Simulation summary

Interstitial P in Al₃Ni₂ in #164 (other low-energy position, P in place of a host Al pushed off-site, P neighbors Ni ×5 and Al ×4, P offset 0.19 Å from the nearest regular Al lattice site) was studied in DFT (r2SCAN) (remark: not checked against measurements), where its relative energy E_rel with respect to the site most favoured by r2SCAN (P with 6 Ni and 4 Al neighbours, host Al pushed off its lattice site, no zero-point correction) equals 0.15 eV.
Within RPBE on rescaled r2SCAN geometries, interstitial B in NTa₂ in #162 (alternative low-energy B site with 6 Ta + 1 N neighbours, host N atoms pushed off their lattice sites, 2.09 Å from the closest ideal Ta site) (remark: not checked against measurements; the lowest interstitial has a host atom off its site, which may take a high barrier to reach) is found to have an energy relative to r2SCAN's most stable site (B next to 6 Ta, host N displaced off the lattice sites), without zero-point energy of 0.08 eV.